crystal & space group & theory & computed electronic band gap [eV] \\
\hline
RuIrNi4Al2C & P4/mmm & HSE06 & 0.00 \\